formula  space group  theory  remark  heat of formation [eV per atom]
Mg5Rh4Pt  P4/mmm  OFR2  doubtful: it includes the strain energy of another functional's geometry  -0.5
Li3MgRh4Zn4  Cm  PET-MAD-S 1.6 (machine-learned potential)  -  -0.3
WReS3Se  Cm  HSE06+D3(BJ)  doubtful: it includes the strain energy of another functional's geometry  -0.6
Zn2In3  P4/mbm  r2SCAN  -  0.1
Li2NbF6  P-31m  r2SCAN+SOC  doubtful: it includes the strain energy of another functional's geometry  -3.2
Hf3Ti2W  Cmmm  PET-MAD-S 1.6 (machine-learned potential)  -  0.1
HfCoAl2  Cmcm  PBEsol  -  -0.5
HMgOF  Pmn2_1  r2SCAN  -  -2.6
TiVO4  P21/m  r2SCAN  -  -2.9
TiRhCu2  I4/mmm  HSE06  doubtful: it includes the strain energy of another functional's geometry  -0.4
GaAl2P2As  I-4m2  r2SCAN  -  -0.6
InGa3AlP4Sb  Pm  MS0  doubtful: it includes the strain energy of another functional's geometry  -0.4
Nb2FePd  P4/mmm  r2SCAN  -  0.0
Mg4Pt4Zn3In  P-43m  PBEsol  -  -0.5
GdInO3  P63cm  HSE06  -  -2.6
Ru7Ni3  P-6m2  HSE06  doubtful: the cell isn't fully relaxed  0.0